ZB InAs, arsenic-site tellurium (TeAs); r²SCAN+rVV10 with HSE06 band edges; (+1/0) CTL above the VBM: 0.42 eV; (+1/0) CTL below the CBM: 0.00 eV
sellaite (MgF2), fluorine vacancy (VF); r²SCAN with HSE06 band edges; (+1/0) CTL above the VBM: 6.96 eV; (+1/0) CTL below the CBM: 2.51 eV; (0/-1) CTL above the VBM: 8.29 eV; (0/-1) CTL below the CBM: 1.19 eV
CdMg2TeSe2 (#36), (1 1 0) slab, outermost layer MgSe, subsurface CdTe, from the bulk band edges; r²SCAN+rVV10; EA: 3.86 eV
Cd2Cu2Ba2S5 (#12), barium vacancy (VBa); r²SCAN with HSE06 band edges (remark: further charges may be stable); (-1/-2) CTL above the VBM: 0.67 eV; (-1/-2) CTL below the CBM: 1.52 eV
4H-SiC, phosphorus–germanium complex (PC–GeSi); HSE06; association energy (Ge_Si⁰ + P_C⁺¹ -> (Ge_Si-P_C)⁺¹, energy released on pairing): -0.04 eV
Ti2AlN (R-3m), (10-11) surface, ending in Al over Ti and, on the other side, ending in Ti over N; r²SCAN; mean E_surf: 2.15 J/m2; half the trace of the mean surface stress tensor (tensile positive): 0.9 N/m
GaxSc1−xTaO4 (x = 0.25) (#13), random-alloy phase; r²SCAN; mean atomic volume: 11.4 Å3/atom
Ga5PtU (#123), (0 0 1) slab, outermost layer half a layer of Pt, subsurface 2 Ga; r²SCAN; local moment on the uranium atoms nearest the surface: 2.17 μB
MgCu2SiSeS3 (#8), (1 1 -2) slab, outermost layer Se, subsurface Si, from the bulk band edges; HSE06; EA: 3.39 eV
zinc-blende SiGe, hydrogen–tin complex (H_i–Sn_Ge), an ordered alloy; r²SCAN; metastable (0/-1) CTL above the VBM: 0.20 eV
La9AlSn2 (P4/mmm), (101) surface, ending in half a plane of La over LaSn, 2 La and LaSn; r²SCAN; workfunction: 2.76 eV
2H-MoS2, molybdenum-site hafnium (HfMo); r²SCAN+rVV10 with HSE06 band edges; (0/-1) CTL above the VBM: 0.35 eV; (0/-1) CTL below the CBM: 1.12 eV; (-1/-2) CTL above the VBM: 0.78 eV; (-1/-2) CTL below the CBM: 0.70 eV
CdMgSi2As4 (#82), arsenic vacancy (VAs), in the growth that favours it most; r²SCAN with HSE06 band edges; formation energy at the VBM for charge state -3: 7.52 eV
diamond cubic Si, copper–aluminum complex (Cu_i–Al_Si); HSE06; association energy (Al_Si⁻¹ + Cu_i⁺¹ -> (Al_Si-Cu_i)⁰, energy released on pairing): 0.61 eV
4H-ZnS (#186), zinc vacancy (VZn), site 2b at 1/3 2/3 0.25, in the growth that favours it most; r²SCAN with HSE06 band edges (remark: further charges may be stable); formation energy with the Fermi level at midgap: 1.10 eV
Mo3InMgLiO12 (#2), (0 1 -1) slab, outermost layer 3 O, subsurface 2 O and LiMgInO, from the bulk band edges; r²SCAN; EA: 3.81 eV